First-principles data

Task: estimate the HSE06 result for Sr2Ca2AsBiO [I4mm].
Answer: theoretical band gap 1.55 eV

Q: What does r2SCAN give for Cd₄Rh₂Mn [P4/mmm, tetragonal]?
A: The ΔH_f is -0.08 eV per atom.

Q: What does PBEsol give for FeAg₂Se₂O₆ [R3̄m, rhombohedral] (remark: not the ground state)?
A: The net magnetization is 0.37 μB per atom.

Q: What does rMS-RPBEl give for Y₂Sb [P4/nmm, tetragonal]?
A: The mean atomic volume is 28.6 Å³ per atom.

Q: What does MACE-MPA-0 (machine-learned potential) give for Pd₄Nb₃Si₄ [Immm, orthorhombic]?
A: The lowest Γ-point phonon frequency excluding acoustic modes (imaginary reported as negative) is 80.97 cm-1.

Q: What does PBEsol+DMFT give for NiMn₄C₂As [P6̄m2, hexagonal] (ε_biax = +1.6% in the (112̄0) plane)?
A: The largest long-lived d-shell local moment in the paramagnetic state is 1.975 Bohr magnetons and the largest instantaneous d-shell magnetic moment is 2.612 Bohr magnetons.

Task: estimate the PBEsol result for MgS2 [Pa-3] (remark: doubtful).
Answer: hole eff. mass (directional harmonic avg.) 0.946 m0

Task: estimate the PBE0 result for zinc-blende Si₀.₅Ge₀.₅ (uniaxial strain ∥ [001]: +1%).
Answer: theoretical E_g^dir 3.265 eV

Q: What does r2SCAN give for Hf₂TaSe₆ [C2/m, monoclinic]?
A: The theoretical band gap is 0.00 eV.

Task: estimate the MACE-MPA-0 (machine-learned potential) result for Sc3GaO [C2/c].
Answer: mean atomic volume 17.9 Å³ per atom

Q: What does r²SCAN-L give for Ba2MnMoO6 [Fm-3m] (at 10 GPa)?
A: The net magnetization is 0.43 μB per atom.

Q: What does revTPSS give for TaGe [P2₁3, cubic]?
A: The DOS within ~0.2 eV of E_F is 0.316 states/eV per atom.

Task: estimate the SCAN0 result for SnAg₂S₂Te [Cmc2₁, orthorhombic] (uniaxial strain ∥ [100]: +1%).
Answer: theoretical E_g^dir 1.988 eV

Task: estimate the r2SCAN result for Ta2CuCo3Ni2 [Cmmm].
Answer: Debye temperature from elastic constants 447.5 K

Q: What does SevenNet-l3i5 (machine-learned potential) give for Sr2LiO2I [R-3m] (remark: without LO-TO splitting)?
A: The highest optical phonon frequency at Γ is 828 cm-1.

Task: estimate the PBEsol result for Fe₃B [I4̄2m, tetragonal] (ε_biax = -3% in the (001) plane).
Answer: cell length a 8.176 Å, unit cell dimension c 4.235 Å, ρ 8.369 g/cm³, ⟨d_NN⟩ 2.065 Å, d_min(B–first shell) 2.046 Å and maximum first-shell B–neighbour separation r_max 2.180 Å
Measurements on unstrained Fe3B (tetragonal, I-4) find a density of 7.3 g/cm³ (theoretical density).

Task: estimate the PET-MAD-S 1.6+D3(BJ) (machine-learned potential) result for Sn₃S₅Te [P31m, trigonal].
Answer: B_0 32 GPa

Task: estimate the HSE06 result for a sheet of Sn2SeTe (-1% biaxial strain in its plane).
Answer: theoretical band gap 1.08 eV

Q: What does MACE-MPA-0 (machine-learned potential) give for SnIn₂Se [Pmn2₁, orthorhombic]?
A: The energy relative to the I4̄2d ordering is 28.99 meV/atom.

Task: estimate the r2SCAN result for Y3Pd2Mg4 [C2/m] (on the lattice of Y3Pd2Zn4).
Answer: DOS within ~0.2 eV of E_F 0.730 states/eV per atom

Task: estimate the r2SCAN result for TiWNi2Si2 [P21/m] (at 2.5 GPa).
Answer: mean atomic volume 12.6 Å³ per atom

Task: estimate the r2SCAN result for MgCaO₂ [Pmmn, orthorhombic] (remark: doubtful).
Answer: electron band mass 0.84 m0

Task: estimate the SevenNet-l3i5 (machine-learned potential) result for Cu₁₂W [Im3̄, cubic] (remark: without LO-TO splitting).
Answer: highest optical phonon frequency at Γ 258 cm-1

Task: estimate the HSE06 result for Sc₄P₃S [Cmmm, orthorhombic].
Answer: mean atomic volume 18.4 Å³ per atom